Calculated properties

Calculations on C_N (site 4 of 4) in Al5 Ga1 N6 (R3, rhombohedral) (C doping level: 4.17%) with mBJ yield a computed largest gap near E_F of 2.793 eV and a computed E_LUMO − E_HOMO of 1.921 eV. Calculations on P substituting for Sn in GeSi2C2Sn (I-4m2) (1 in 5) with LDA yield an electronic density of states near the Fermi level (within about 0.4 eV) of 0.122 states/eV per atom. Calculations on TaW (Cmmm) with RPBE yield an electronic density of states near the Fermi level (within about 0.2 eV) of 0.760 states/eV per atom and an average band velocity magnitude at E_F of 6.236 10⁵ m/s. With PBE, we obtain for indium niobate (001) (P2/c, monoclinic) (film thickness 7.8 Å) an ionization potential of 6.55 eV.